Task: estimate the scalar-relativistic Hartree-Fock result for the rhenium–thallium neutral-atom pair in isolation (lowest-energy electronic solution found, head-on encounter, energy as ECM) (remark: not checked against measurements; lacks spin-orbit coupling, which matters here).
Answer: distance of closest approach r0 at E = 1 eV 2.486 Å, distance of closest approach r0 at E = 3 eV 2.231 Å, distance of closest approach r0 at E = 10 eV 1.906 Å, distance of closest approach r0 at E = 30 eV 1.622 Å and distance of closest approach r0 at E = 100 eV 1.300 Å

Task: estimate the r2SCAN+rVV10 result for the band of the bend of OH bonded to two Zr (the 3rd highest in wavenumber of 4 such; 3 modes per cell) at the reacting site after the step O-H* + MoO2Cl2 → O-MoO2Cl* + HCl on OH-terminated monoclinic ZrO₂(001) (7.5 bridging OH nm⁻²) (lateral cell size 1.1 nm²) (remark: such values missed their lab check in r2SCAN+rVV10; the product may have lower forms).
Answer: harmonic wavenumber of the lowest mode in the band 712 1/cm, ω_harm (highest mode of the band) 747 1/cm, harmonic infrared absorption frequency for surface-normal polarisation 718 1/cm and band position (harmonic, electric vector parallel to the surface) 732 1/cm

Task: estimate the HSE06 result for a Ge dangling bond (backed by two Si and one Ge) with N in place of the Ge near the interface of SiO2 on relaxed Si0.25Ge0.75(001) (1.4 Å from interface 1 on the Si₀.₂₅Ge₀.₇₅ side) (remark: one site in one model; one charge is only metastable; this method missed its lab check).
Answer: energy of the +2/+1 transition level relative to the valence-band edge of Si₀.₂₅Ge₀.₇₅ -0.38 eV, energy of the +2/0 transition level relative to the valence-band edge of Si₀.₂₅Ge₀.₇₅ -0.96 eV, energy of the +1/0 transition level relative to the valence-band edge of Si₀.₂₅Ge₀.₇₅ -1.54 eV, energy of the 0/-1 transition level relative to the valence-band edge of Si₀.₂₅Ge₀.₇₅ 1.01 eV, energy of the 0/-2 transition level relative to the valence-band edge of Si₀.₂₅Ge₀.₇₅ 0.99 eV and energy of the -1/-2 transition level relative to the valence-band edge of Si₀.₂₅Ge₀.₇₅ 0.97 eV

Q: What does r2SCAN-D4//ωB97X-D3(BJ) give for the gas-phase reaction CoCp(CO)2 + Si(OCH3)(OSiH3)3 → Co(CH3O)(CO)2 + Si(OSiH3)3(cyclo[CHCHCHCHCH]) (second reactant: a molecular model of a methoxy group; surface modeled: silica) (remark: not checked against measurements)?
A: The TS enthalpy at 298 K relative to separated reactants (singlet pathway, step 1 of 2) is 176.1 kJ/mol.

Task: estimate the ωB97X-D3(BJ) result for the transition state of the gas-phase silylation MoCp2Cl2 + SiH4 → Mo(SiH3)CpCl2 + CpH (reaction path with 2S+1 = 1).
Answer: imaginary-mode wavenumber (magnitude) 671 1/cm, length of the additional Mo-H bond between the two reactants 1.69 Å, bond order (Mayer) of the additional Mo···H bonding interaction between the reactants 0.49, length of the additional C-Si bond between the two reactants 2.74 Å, bond order (Mayer) of the additional C···Si bonding interaction between the reactants 0.14 and Hirshfeld partial charge summed over the first reactant's atoms 0.14 e

Q: What does DLPNO-CCSD(T)/CBS//B3LYP-D4 plus ωB97M-V/SMD solvation with no outer waters give for the reaction [Cu(H₂O)₄]⁺ + C₆H₈N₃O₂⁻ ⇌ [Cu(C₆H₈N₃O₂)(H₂O)] + 3 H₂O in aqueous solution (ligand, in any protonation state: L-histidinate) (remark: the same calculation in ωB97M-V/SMD missed its lab check; the method's mean absolute error on like measurements is 9.5 log units)?
A: The log10 K_assoc at T = 25 °C is 17.0.

Q: What does r2SCAN with half a core hole give for an O atom (neighbours In at 2.03 Å (which has 5 O), In at 2.09 Å (6 O), In at 2.12 Å (5 O)) in amorphous indium-gallium oxide (1:1 In:Ga) (pristine structure from quench run 5, 1 eV line broadening, absolute energy scale set by the measured peak of ZnO) (remark: such values missed their lab check; a learned potential made the glass)?
A: The O K-edge absorption onset at a cross section of 0.25 Mb is 531.37 eV, the centre of gravity of the oxygen K-edge X-ray absorption spectrum over 528–548 eV is 538.67 eV, the energy position of peak 1 of 4 in the O K-edge X-ray absorption near-edge structure is 532.9 eV, the hν at the 2nd of 4 O K-edge absorption maxima is 538.2 eV, the O K-edge absorption peak energy (3rd of 4 peaks) is 540.7 eV and the oxygen K-edge absorption peak energy (4th of 4 peaks) is 546.3 eV.

Q: What does RPBE + transition-state theory with a kT/h prefactor give for a three-Ga-backed N dangling-bond trap near the HfO₂-on-GaN(0001) interface (1.2 Å into the GaN from interface 2, the N face, (000-1), of GaN against HfO2, total charge 0, reaction: N-H → bare N + H on a nearby anion) (remark: one path at one site in one model; not checked against measurements)?
A: The log10(k_forward [s⁻¹]), ZPE included, at 125 °C is -6.1 and the log10(k_forward [s⁻¹]), ZPE included, at 400 °C is 1.9.

Q: What does LAK on r2SCAN geometries give for an H atom (neighbours Ga at 1.54 Å (which has 3 O); nearest O at 2.59 and 2.77 Å) at an O vacancy holding one H (charge -1; as H on metal; the missing O was bonded to 1 In and 2 Ga; nearest metals Ga at 1.7 Å, In at 1.9 Å, Ga at 2.1 Å, Ga at 3.1 Å and Ga at 3.6 Å) in amorphous In-Ga oxide (In:Ga = 1:5) (remark: such values missed their lab check, which had only other elements; a learned potential made the glass; metals trap two of the electrons, and in HSE06 such forms are almost never as stable as charge +1)?
A: The C_Q (e²qQ/h) of ²H is 0.084 MHz and the asymmetry parameter of the nuclear quadrupole interaction is 0.02.

Task: estimate the PBEsol result for the band of the O-H stretch of hydrogen-bonded OH bonded to Si (one mode per cell) at the reacting site after the step O-H* + (O)2MoCl3* → (O)3MoCl2* + HCl (earlier: MoCl5 binds at O-H and loses Cl as HCl, then the grafted group loses Cl as HCl to another O-H) on a-SiO₂ (4.1 OH/nm²) (lateral cell size 1.5 nm²) (remark: such values missed their lab check in r2SCAN+rVV10; one small patch, and a learned potential made the glass; the product may have lower forms).
Answer: harmonic vibrational frequency 3376 1/cm

Task: estimate the r2SCAN-D4/SMD//B3LYP-D4 result for the aqueous cleavage of the Si-O bond of SiF3-OSi(OH)3 (a cluster model of SiO2) by HF (4 further explicit waters, etchant at 1 mol/L, associative path) (remark: this method missed its lab check).
Answer: overall free-energy barrier ΔG‡ (25 °C, largest climb from the reactants or any earlier minimum) 26.1 kJ/mol and log10 of the per-bond transition state theory rate in s⁻¹ at 25 °C in 1 M etchant 8.2

Q: What does r2SCAN with HSE06 band edges give for a Bi-on-Y substitution (Bi_Y) in YAG (YAG) (remark: spin-orbit coupling matters here, and is left out; the host's gap may be too narrow)?
A: The double donor level (+/2+) above Ev is 1.15 eV, the double donor level (+/2+) below Ec is 5.10 eV, the donor level (0/+) above Ev is 1.59 eV and the donor level (0/+) below Ec is 4.66 eV.

Q: What does r2SCAN on HSE06 geometries give for a Mg-on-Hf substitution (Mg_Hf) in ferroelectric orthorhombic hafnium oxide (-1 charge state, S = 1/2, symmetry close to C1) (remark: this charge is never the stable one; the electron may be partly the host's own)?
A: The total spin population on the Hf atoms is -0.03 electrons, the total spin population on the Mg atoms is -0.01 electrons and the total spin population on the O atoms is 1.03 electrons.

Q: What does HSE06 on r2SCAN geometries give for an O atom (bonded to 2 In and 2 Zn; to 2 In and 3 Zn without the defect; 2.58 Å from the defect) at an O vacancy holding one H (charge -1; as H on metal; the missing O was bonded to 3 In and 1 Zn; nearest metals In at 2.0 Å, In at 2.0 Å, Zn at 2.3 Å, In at 2.5 Å and In at 3.7 Å) in amorphous In-Ga-Zn-O (In:Ga:Zn = 5:1:3) (remark: such values missed their lab check; a learned potential made the glass; it may ionize in a larger cell; metals trap two of the electrons, and in HSE06 such forms are almost never as stable as charge +1)?
A: The C_Q(¹⁷O) is 2.09 MHz.

Q: What does r2SCAN ΔSCF on HSE06 geometries give for an O atom (bonded to 2 Si at 1.61 to 1.64 Å with an angle of 134°; 3.1 Å from the defect's centre; 0.3 Å into the amorphous SiO2 from the interface) at a Si dangling bond (backed by three O) with added OH (charge 0; 2.6 Å into the amorphous SiO2 from the interface) in a stack of SiO₂/Si(001) (remark: atoms' shifts narrowly missed their lab check; one small model of the interface)?
A: The O 1s chemical shift from the average binding energy in the bulk-like region of the amorphous SiO₂ in the absence of the defect is -0.85 eV.

Task: estimate the r2SCAN result for a Zn atom (bonded to 4 O; 3.69 Å from the defect) at an O vacancy holding one H (charge +1; as H on metal; the missing O was bonded to 4 Zn; nearest metals Zn at 1.9 Å, Zn at 2.0 Å, Zn at 2.0 Å, Zn at 2.6 Å and In at 3.0 Å) in amorphous indium-zinc oxide (1:5 In:Zn) (remark: not checked against measurements; a learned potential made the glass; without the cell's charged background, about 0.2 eV higher per unit of positive charge; with the core hole its sign may differ).
Answer: Zn 1s binding energy shift in the initial-state approximation, relative to the Zn mean in the pristine film 0.13 eV and ΔEB(Zn 1s, initial state) with respect to the same site in the defect-free cell -0.08 eV